Simulation summary

formula  symmetry  case  method  remark  result
ordered Mg0.5Zn0.5Se  P-4m2  substitutional C impurity at the Se site (CSe), atomically ordered alloy  DD-RSH-CAM  this charge state isn't settled  nearest-neighbor C-Se distance (charge state +1) 1.95 Å; magnitude of the C displacement from its lattice site for defect charge +1 1.34 Å; nearest-neighbor C-Zn distance (charge state 0) 2.10 Å; magnitude of the C displacement from its lattice site for defect charge 0 0.16 Å; nearest-neighbor C-Zn distance (charge state -1) 2.00 Å; magnitude of the C displacement from its lattice site for defect charge -1 0.06 Å
hydroxylated monoclinic HfO2(-111), with 2.3 terminal OH and 2.3 bridging OH per nm²  -  surface Hf atom (bonded to 6 O, and to O of the adsorbate; 1.9 Å below the adsorbate-free surface's top heavy atom; one of 2 alike) beside the adsorbed product of the step Fe(CO)5 → Fe(CO)4* + CO, coverage 0.76 per nm²  r²SCAN ΔSCF on r²SCAN+rVV10 geometries  its lab check passed, but had no case like this; the product may have lower forms; less sure, as electrons probably drifted into a level that the hole pulls down; less sure for a transition metal in a compound  XPS chemical shift of Hf 4f7/2 from the substrate component 0.23 eV; final-state contribution to the Hf 4f7/2 core-level shift relative to the substrate peak 0.09 eV
gas-phase ligand exchange between WH(O)2Cl and BH3 to form WH2(O)2 and BH2Cl  -  -  ωB97X-D3(BJ)  -  ΔS_rxn at 298 K and 1 bar 6.9 J/(mol K); zero-point energy correction to the reaction enthalpy 1.4 kJ/mol
amorphous 3:2:1 indium-gallium-zinc oxide  -  O atom (bonded to 3 In and 1 Zn; 3.00 Å from the defect) at interstitial H (charge -1; as H on metal; nearest metals Ga at 1.6 Å, Zn at 1.8 Å, Ga at 2.9 Å, Ga at 3.2 Å and In at 3.4 Å)  HSE06 on r²SCAN geometries  such values missed their lab check; a learned potential made the glass; usually not the lowest form at this charge  C_Q (e²qQ/h) of ¹⁷O -2.16 MHz